Calculated properties

formula  symmetry  theory  result
Mg3Hg2Se2Te3  #44  GGA-PBEsol  density 5.375 g/cm³; mean distance to the nearest neighbour 2.710 Å; lattice constant a 4.479 Å; lattice constant b 4.485 Å; lattice constant c 31.21 Å; mean distance from the Hg site to its 4 nearest neighbours 2.711 Å
CdGa3  #65  GGA-PBEsol  density 7.128 g/cm³; mean distance to the nearest neighbour 2.911 Å; lattice constant a 5.994 Å; lattice constant b 8.587 Å; lattice constant c 2.911 Å; mean distance from the Cd site to its 12 nearest neighbours 2.982 Å